First-principles data

DD-r2SCAN run on monoclinic Ga₂O₃, carbon atom occupying an oxygen lattice site paired with hydrogen in an interstitial position, O site, CN = 3 (Ga), d_avg = 1.91 Å, M = 0 μB (q = +3), 1 μB (q = +2), metastable at q = +3 (remark: it has rearranged away from the named sites; one charge is never the lowest (negative U); such values missed their lab check) finished: emission width at 0 K (electron capture at charge +3) = 0.56 eV
HSE run on monoclinic ZrO₂ (P2₁/c, #14), technetium atom occupying a zirconium lattice site, total magnetization (μB): 2 for q = -3, 1 for q = -4, metastable minimum for q = -4 (remark: one charge is never the lowest (negative U); the spin is unsure; one charge would lose its carrier to a band; the host also self-traps holes; such values missed their lab check) finished: emission width at 0 K (hole capture at charge -4) = 0.47 eV
HISS run on monoclinic HfO2 (P21/c), Ti on Hf's site next to interstitial N, net spin 0 μB at charge +1 and 1 μB at charge 0, in a metastable form at charge 0 (remark: one charge is never the lowest (negative U); such values missed their lab check) finished: emission width at 0 K (electron capture at charge +1) = 0.57 eV